DFT results

Ti4Ag4SiC2 in P6_3/mmc, spin-restricted | r²SCAN | D_calc: 6.96 g/cm^3 | energy of cohesion: 5.06 eV atom⁻¹ | N(EF): 0.395 per eV per atom
LiMgAlTeO6 in R3 | r²SCAN | D_calc: 4.64 g/cm^3 | energy relative to the most stable decomposition products: -6 meV atom⁻¹ | energy of cohesion: 4.91 eV atom⁻¹
SrCO3 in R3m | r2SCAN+rVV10 | D_calc: 3.93 g/cm^3 | energy of cohesion: 6.12 eV atom⁻¹; vs experiment: SrCO3 (Pnma): density 3.7 g/cm³ (288 to 298 K)
NaV8S10 in Pm | r²SCAN | D_calc: 3.78 g/cm^3 | energy relative to the most stable decomposition products: 39 meV atom⁻¹ | energy of cohesion: 4.86 eV atom⁻¹ | N(EF): 0.24 per eV per atom
CrSCl in Pmmn | r2SCAN+rVV10 | D_calc: 3.32 g/cm^3 | energy relative to the most stable decomposition products: 0 meV atom⁻¹ | energy of cohesion: 4.01 eV atom⁻¹
Ge3B7As3N7 in P3 | r²SCAN | D_calc: 3.48 g/cm^3 | energy relative to the most stable decomposition products: 9 meV atom⁻¹ | energy of cohesion: 5.83 eV atom⁻¹
HfSe2S in P2_1/m | r2SCAN+rVV10 | D_calc: 6.87 g/cm^3 | energy relative to the most stable decomposition products: -7 meV atom⁻¹ | energy of cohesion: 5.07 eV atom⁻¹
CdZn2O3 in R3m | r2SCAN+rVV10 | D_calc: 6.49 g/cm^3 | energy relative to the most stable decomposition products: 86 meV atom⁻¹ | energy of cohesion: 3.67 eV atom⁻¹
half-Heusler TaCoSn | GGA-PBEsol | D_calc: 11.65 g/cm^3 | energy relative to the most stable decomposition products: -130 meV atom⁻¹
Mg2Hf3O8 in P4332 | r²SCAN | D_calc: 7.09 g/cm^3 | energy relative to the most stable decomposition products: 82 meV atom⁻¹ | energy of cohesion: 6.94 eV atom⁻¹
Cs3RbLi3Te3 in P4/nmm | r2SCAN+rVV10 | D_calc: 3.76 g/cm^3 | energy relative to the most stable decomposition products: 17 meV atom⁻¹ | energy of cohesion: 2.68 eV atom⁻¹ | N(EF): 0.11 per eV per atom
CsRbHg in R3m | r²SCAN | D_calc: 3.39 g/cm^3 | energy relative to the most stable decomposition products: 65 meV atom⁻¹ | energy of cohesion: 0.74 eV atom⁻¹ | N(EF): 0.43 per eV per atom
Sm3AlS6 in Cmc2_1 | r²SCAN | D_calc: 4.63 g/cm^3 | energy relative to the most stable decomposition products: -4 meV atom⁻¹
NaLiNb2Te4 in C2/m | r2SCAN+rVV10 | D_calc: 6.20 g/cm^3 | energy relative to the most stable decomposition products: 39 meV atom⁻¹ | energy of cohesion: 4.01 eV atom⁻¹ | N(EF): 0.27 per eV per atom
VO2(M1) | r2SCAN+U | D_calc: 4.64 g/cm^3 | energy relative to the most stable decomposition products: 9 meV atom⁻¹; vs experiment: density 4.65 g/cm³ (specific gravity)
krautite (MnHAsO4·H2O) | r2SCAN+U+rVV10 | D_calc: 3.36 g/cm^3 | energy relative to the most stable decomposition products: 5 meV atom⁻¹; vs experiment: MnHAsO4(H2O) (krautite, P21/c): density 3.274 g/cm³ (calculated from X-ray cell)